Simulation summary

| Compound | Symmetry | System | Functional | Remark | Result |
|---|---|---|---|---|---|
| hafnium tin platinum sulfide HfSnPtS6 | - | Sb dopant on a Pt site (SbPt) in a sheet, 1/4 substitution | HSE12 | - | electron affinity 5.67 eV |
| HgZn7SeTe7 | Pm | neutral Se-on-Te antisite (site 7 of 7), 32-atom cell | r2SCAN | - | mean outward shift of the defect site's first shell of neighbours -0.116 Å; largest shift of a host atom 0.141 Å |
| lithium scandium palladium germanide LiScPdGe | F-43m | - | HLE16 | doubtful | mean electronic relative permittivity 25.20; long-wavelength refractive index (mean over directions) 5.020 |
| Ag-Sn compound Ag8Sn3 | C2/m | (1 0 0) surface, 9.1-Å-thick slab | r2SCAN | doubtful | density of states within about 0.2 eV of the Fermi level 0.343 states/eV per atom |
| Mn-Au-Ag compound MnAu6Ag2 | C2/m | - | PBEsol | - | bulk modulus 154 GPa |
| SrAg5In | - | (100) film, about 7 Å thick | r2SCAN | - | density of states within about 0.2 eV of the Fermi level 0.327 states/eV per atom |
| ordered In0.75Ga0.25SbSeTe2 | Pm | - | PET-OMAD-S (machine-learned potential) | doubtful: it includes the strain energy of another functional's geometry | energy of formation -0.22 eV per atom |
| rubidium strontium tin selenide Rb2SrSn2Se4 | C2/m | (0 1 0) surface, 8.4-Å-thick slab | r2SCAN | - | surface energy 0.30 J/m² |
| Al5Ga3Sb4As4 | Cm | - | HISS+SOC | - | calculated band gap 0.81 eV |
| francium zinc iodide FrZnI3 | Cmc2_1 | - | HSE06 | - | lattice constant a 8.535 Å; lattice constant b 16.47 Å; lattice constant c 7.088 Å; density 4.461 g/cm³; mean distance to the nearest neighbour 2.892 Å; shortest distance between two atoms 2.588 Å |
| Fr2S2Te | Cmc2_1 | - | PET-MAD-S 1.6 (machine-learned potential) | - | bulk modulus 13 GPa |
| MgScCu2 | P4/mmm | - | PBEsol | - | density of states within about 0.4 eV of the Fermi level 0.538 states/eV per atom |